Computed values

DFT-PBEsol gives the (110) face of tetragonal TiHfCN in P4/mmm (8.9 Å film) (remark: doubtful: it includes the strain energy of another functional's geometry) a surface energy of 1.80 J/m².
DFT-PBEsol gives the (010) face of monoclinic Sb4S3Te3 in Cm (4.1 Å film) an electron affinity of 3.66 eV.
DFT-r2SCAN predicts that I_Te in trigonal Te (1 in 27) has a lattice constant a of 4.580 Å, a lattice constant c of 6.002 Å, a mean distance from the doped site to its 2 nearest neighbours of 3.316 Å and a change in volume per atom of 0.214 %.
DFT-PBEsol predicts that trigonal GeSi3C3Sn in P3m1 has a lattice constant a of 3.354 Å and a lattice constant c of 11.41 Å.
SevenNet-0 (machine-learned potential) predicts that Ca8BiSb3O2 in Amm2 has a volume of 26.3 Å³ per atom.
r²SCANh gives N_O (next to 1 Ga and 2 Sc) in monoclinic ScGaO3 in C2/m (16.7% N) a theoretical gap between filled and empty levels of 1.766 eV, a net spin moment of the cell of 1 μB and a largest spin moment on one atom of 0.583 μB.
r²SCAN+D3(BJ)-ATM predicts that monoclinic InGaSe2 in Pm (remark: doubtful: it includes the strain energy of another functional's geometry) has an energy of formation of -0.66 eV per atom.
DFT-PBE gives neutral V_Se (next to 3 Sn) in a sheet of PbSnSe2Te (35-atom cell) (remark: doubtful) a work function of 5.19 eV.
DFT-PBE gives the (10-10) face of hexagonal Re2N in P63/mmc (5.0 Å film) a mean distance to the nearest neighbour of 2.101 Å, a distance between the film's outermost nuclei of 4.399 Å and a shortest distance between two atoms of 2.098 Å.
DFT-PBEsol gives orthorhombic WRuO4 in Cmmm (remark: without LO-TO splitting) a top optical phonon of 771 cm⁻¹.
DFT-PBEsol predicts that a (110) thin film of FeAl (about 8 Å thick) has a net moment of 0.68 μB per atom.
PET-OMat-S (machine-learned potential) gives neutral V_S in tetragonal Ga2S2Te in I41md (30-atom cell, from the pure elements) a defect formation energy of 2.11 eV.
DFT-PBEsol gives neutral As_Ga in rhombohedral GaAl3As3Sb in R3m (32-atom cell, from the pure elements) a defect formation energy of 1.56 eV.
DFT-PBE gives the (001) face of scheelite-type ZrGeO4 (5.3 Å film) a surface energy of 0.82 J/m².
PBE+D3(BJ) gives monoclinic AsPTe3 in C2/m a volume of 26.0 Å³ per atom.
DFT-PBE gives the (11-20) face of WC-type TaAs (6.8 Å film) (remark: doubtful: it includes the strain energy of another functional's geometry) a surface energy of 1.94 J/m².
DFT-PBE predicts that the (001) face of monoclinic HfTiO4 in P2/c (5.0 Å film) (remark: doubtful: it includes the strain energy of another functional's geometry) has a surface energy of 1.04 J/m².
HSE06@PBE predicts that the (110) face of orthorhombic NaAlAsI in Fmmm (11.7 Å film) has a theoretical band gap of 1.29 eV.
DFT-PBEsol gives the (10-10) surface of RhCo in R-3m (4.5 Å film) a work function of 4.86 eV.
DFT (LDA) predicts that neutral In_Al in rhombohedral InAlN2 in R-3m (28-atom cell, from the pure elements) (remark: doubtful: it includes the strain energy of another functional's geometry) has a defect formation energy of 3.16 eV.
DFT-PBEsol predicts that neutral V_Al in monoclinic Ga3AlAs3Sb in Pm (32-atom cell, from the pure elements) (remark: doubtful) has a defect formation energy of 2.70 eV.
DFT-HSE06 predicts that the (110) face of zinc-blende BP in F-43m (20.8 Å film) has an electron affinity of 4.79 eV.
HSE06@PBE gives a 2D form of monoclinic AlCl3 in C2/m (2 layers) a theoretical band gap of 6.88 eV.
DFT-PBE predicts that the (010) face of monoclinic Si4C3Ge in Cm (8.1 Å film) has a theoretical band gap of 0.55 eV.